Simulation summary

r²SCAN gives HfTaRe in Imma a net magnetic moment μ of 0.00 μ_B/atom.
r2SCAN+U+rVV10 gives Mg3NiO4 in Pm-3m a net magnetic moment μ of 0.00 μ_B/atom.
r²SCAN gives CaB₂C₄ in Amm2 a net magnetic moment μ of 0.00 μ_B/atom.
r2SCAN+rVV10 gives copper indium ditelluride in I-42d a net magnetic moment μ of 0.00 μ_B/atom.
r²SCAN gives spinel HgAl₂S₄ a net magnetic moment μ of 0.00 μ_B/atom.
r2SCAN+rVV10 predicts that V₂Se in P4/nmm (remark: the magnetic order is undecided) has a net magnetic moment μ of 0.00 μ_B/atom.
r²SCAN predicts that Co3Ga3Ge in R-3m has a net magnetic moment μ of 0.24 μ_B/atom.
HSE06 predicts that Ag2Ga2Se3S in C2 has a net magnetic moment μ of 0.00 μ_B/atom.
r²SCAN gives Co4Ga3Ge in R3 a net magnetic moment μ of 0.40 μ_B/atom.
r²SCAN gives Tm2Sn2O7 in Fd-3m (remark: 4f moments left out) a net magnetic moment μ of 0.00 μ_B/atom.
r²SCAN gives AgGaSeS in Cc a net magnetic moment μ of 0.00 μ_B/atom.
rev-vdW-DF2 predicts that Bi2Te3-type indium sesquitelluride in R-3m has a net magnetic moment μ of 0.00 μ_B/atom.
r²SCAN gives orthorhombic magnesium tin nitride a net magnetic moment μ of 0.00 μ_B/atom.
r²SCAN gives Ca₅Y₃Se₈ in R-3m a net magnetic moment μ of 0.00 μ_B/atom.
r2SCAN+U gives Mn7(HPO4)4(PO4)2 in P-1 (remark: the magnetic order is undecided) a net magnetic moment μ of 0.12 μ_B/atom.
r²SCAN predicts that CuSbS in Pnma has a net magnetic moment μ of 0.00 μ_B/atom.
rev-vdW-DF2 gives monoclinic germanium monoarsenide a net magnetic moment μ of 0.00 μ_B/atom.
r2SCAN+rVV10 predicts that BeZnSi₂P₄ in I-4 has a net magnetic moment μ of 0.00 μ_B/atom.
r²SCAN gives Zr₂Ta₃Ge₄ in P2₁/c a net magnetic moment μ of 0.00 μ_B/atom.
r²SCAN predicts that Zr₅AlSn₃ in P6₃/mcm has a net magnetic moment μ of 0.00 μ_B/atom.
r²SCAN gives Nb₂S in P4/nmm a net magnetic moment μ of 0.00 μ_B/atom.
r²SCAN gives ZnRuO4 in P2/c a net magnetic moment μ of 0.00 μ_B/atom.
r²SCAN gives glauberite sodium calcium sulfate a net magnetic moment μ of 0.00 μ_B/atom.
r²SCAN predicts that KTlSe₃ in P2₁/c has a net magnetic moment μ of 0.00 μ_B/atom.
HSE06 gives La₆WO₁₂ in R-3 a net magnetic moment μ of 0.00 μ_B/atom.
PBEsol predicts that Zr₆Co₇Al₁₆ in Fm-3m has a net magnetic moment μ of 0.00 μ_B/atom.
r²SCAN predicts that lithium nitrate in R-3c has a net magnetic moment μ of 0.00 μ_B/atom.
PBEsol predicts that ZrNb2C2 in R-3m has a net magnetic moment μ of 0.00 μ_B/atom.
r²SCAN gives Mg2Mn3O7 in P-1 a net magnetic moment μ of 0.00 μ_B/atom.
r²SCAN predicts that ScOs2Si2 in I4/mmm has a net magnetic moment μ of 0.00 μ_B/atom.
r²SCAN predicts that MgRhGe₂ in Cmcm has a net magnetic moment μ of 0.00 μ_B/atom.
PBEsol predicts that VAl in Cmmm has a net magnetic moment μ of 0.00 μ_B/atom.